{"compound": "ZrCdO2Se", "space_group": "P4/mmm, no. 123", "method": "DFT-LDA", "ΔEf [eV per atom]": -1.99}
{"compound": "PbAu2P2", "space_group": "Cmcm, no. 63", "system": "+1.5% equibiaxial strain in (010)", "method": "DFT (PBE)", "distance from P to its farthest first-shell neighbor [angstrom]": 2.378, "out-of-plane strain ε⊥ for the (010) orientation [%]": -0.725}
{"compound": "MgGaAlO4", "space_group": "R3m, no. 160", "method": "SevenNet-l3i5+D3(BJ) (machine-learned potential)", "ΔEf [eV per atom]": -2.45}
{"compound": "SnZrS3Se", "space_group": "P3m1, no. 156", "method": "PBE+D3(BJ)", "volume [Å^3/atom]": 22.9}
{"compound": "MoNbSe4", "space_group": "P-6m2, no. 187", "method": "rVV10", "N(E) within ~0.2 eV of EF [states/eV per atom]": 0.491}
{"compound": "Si2GeO6", "space_group": "C2, no. 5", "system": "+1.6% equibiaxial strain in (010)", "method": "rigid-ion Morse (force field)", "E_strained − E_unstrained [meV/atom]": 1.887, "average of the two in-plane principal stresses (tension taken as positive) [GPa]": 1.338}
{"compound": "Ti4CuLiS8", "space_group": "F-43m, no. 216", "system": "+2% axial strain along [111] at fixed cross-section", "method": "r2SCAN meta-GGA", "remark": "doubtful", "N(E) within ~0.4 eV of EF [states/eV per atom]": 0.486}
{"compound": "PdMnTe2", "space_group": "P-3m1, no. 164", "system": "-1.5% uniaxial strain parallel to [0001]", "method": "DFT (PBEsol)", "average lateral strain [%]": 0.620}
{"compound": "Mn2Cd3Mg3O8", "space_group": "Pmm2, no. 25", "method": "DFT (PBE)", "remark": "not the ground state", "density [g/cm^3]": 5.810, "mean NN distance [angstrom]": 2.178, "a-axis lattice constant [angstrom]": 3.158, "lattice parameter b [angstrom]": 9.087, "c-axis lattice parameter [angstrom]": 6.455, "average Mn-site bond length (6 nearest neighbors) [angstrom]": 2.252}
{"compound": "cubic VCaO3", "system": "at 9 gigapascals", "method": "DFT-LDA", "volume [Å^3/atom]": 10.0}
{"compound": "CoCrP", "space_group": "Pmn21, no. 31", "method": "DFT (PBE)", "a-axis lattice constant [angstrom]": 3.520, "lattice parameter b [angstrom]": 5.708, "c-axis lattice parameter [angstrom]": 6.697}
{"compound": "NbWC2", "space_group": "R-3m, no. 166", "method": "DFT (PBE)", "density [g/cm^3]": 11.50, "mean NN distance [angstrom]": 2.204, "a-axis lattice constant [angstrom]": 3.132, "c-axis lattice parameter [angstrom]": 15.34, "average W-site bond length (6 nearest neighbors) [angstrom]": 2.193}